When thulium manganese carbide (TmMn4C4) (P42/nmc) is calculated with PBE, the a is 4.865 Å and the c-axis lattice parameter is 6.979 Å.

When Na2GeS3 (Cmc21) (on the lattice of Ag2GeS3) is calculated with r²SCAN (remark: doubtful), the harmonic mean of the directional hole effective masses is 1.844 mₑ.

When a two-dimensional structure of hafnium titanium tin sulfide (Hf2TiSnS8) is calculated with HSEsol, the EA is 5.52 eV.

When Bi2InGaO6 (P-6m2) is calculated with PET-OMat-S (machine-learned potential), the volume is 14.8 A^3/atom.